compound, system, theory, remark, relative energy versus the ground-state form with site point symmetry mm2 [eV], mean nearest-neighbour distance of oxygen [Å], min. NN distance of O [Å], maximum O–ligand bond length [Å], O off-centering distance [Å]
SiGe (F-43m) with 6.25% of the Si atoms replaced by O (1.5×10²¹ cm⁻³), "ordered alloy, periodic array of neutral dopants, at the undoped r2SCAN lattice, lowest competing form, site symmetry 3m", DFT (r2SCAN), not checked against measurements, 0.04, 2.282, 2.054, 2.966, 0.67